Formula  Case  Method  Remark  Result
Zn-on-Si substitutional defect at a C11b MoSi2 (112)/[1-10] symmetric tilt boundary  solute coverage of 4.89 nm⁻²  PBEsol + Landauer transport  the same calculation in r2SCAN missed its lab check on pure metals' clean boundaries; may not be converged; sensitive to the cell, as the crystal has few channels  specific resistance added to the clean boundary's 7.3 fΩ m²; specific resistance 21.0 fΩ m²; mean electron reflection probability 75.2 %; Landauer conductance per area 0.03580 ×10¹⁵ S/m²
amorphous In-Ga-Zn-O (In:Ga:Zn = 1:1:2)  O atom (bonded to 2 Ga and 1 Zn; 2.83 Å from the defect) at an O vacancy holding one H (charge +1; as H on metal; the missing O was bonded to 1 Ga and 2 Zn; nearest metals Ga at 1.8 Å, Zn at 2.0 Å, Zn at 2.5 Å, Zn at 3.5 Å and Zn at 3.7 Å)  r2SCAN  such values missed their lab check; a learned potential made the glass  quadrupole coupling C_Q of ¹⁷O 5.68 MHz; field-gradient asymmetry η 0.17
Mo(NH2)I2* + H* → Mo(NH2)I* + HI* on the Mo/N-terminated β-Mo2N(001) surface  -  RPBE//rev-vdW-DF2  the program warned about an electronic state; the barrier may be far too high, as the path may not begin at the reactant's lowest pose; probably too high; only an estimate, as no saddle converged  activation barrier from the separately adsorbed reactants 2.33 eV
α-cristobalite SiO2(101) surface with 4.9 single silanol groups per nm²  band of the skeletal bend at CH bonded to two C and Hf (the higher in wavenumber of 2 such; 2 modes per cell) at the reacting site after the step O-H* + Hf(MeCp)2Me(OMe) → O-Hf(MeCp)2(OMe)* + CH4, cell area 1.6 nm²  PBEsol  not checked against measurements; the product may have lower forms; rough, from few k-points  infrared intensity (per cell, summed over both in-plane directions) 4.6 km/mol
amorphous In-Ga-Zn oxide (In:Ga:Zn = 10:1:1)  O atom (bonded to 4 In; 2.96 Å from the defect) (the lower in coupling of 2 such) at an O vacancy (charge 0; the missing O was bonded to 3 In; nearest metals In at 1.7 Å, In at 2.1 Å, In at 2.1 Å, In at 3.1 Å and In at 3.6 Å)  HSE06 on r2SCAN geometries  such values missed their lab check; a learned potential made the glass; the sign means little, as η is near 1  quadrupole coupling C_Q of ¹⁷O -1.50 MHz
otherwise clean Si(001)-2×1 with one C atom substituted at the nearest equivalent top-layer site that is not bonded to the site  reaction SiH2* → SiH* + H* (decomposition of an adsorbed fragment; the group's H moves to a surface Si atom that is bonded to its site) bridging neighbouring atoms of two dimers in one row (Si and Si), 2.36 nm² surface cell  rev-vdW-DF2//r2SCAN+rVV10  not checked against measurements  reaction energy (to the product, at the best site found) -0.65 eV
ligand loss from adsorbed Al(N(CH3)2) yielding one Al adatom and adsorbed N(CH3)2 on Al-terminated Al3Ti(110)  -  RPBE//rev-vdW-DF2  this method puts whole depositions too far uphill  reaction energy (each species adsorbed separately) -0.20 eV
Mo(100) slab with a single Ga-for-Mo substitution at 3.0 Å depth  -  rev-vdW-DF2  this method missed its lab check on pure metals  substitution energy (Ga taken from gaseous GaH3 minus 3/2 H2, Mo returned to solid Mo) -1.66 eV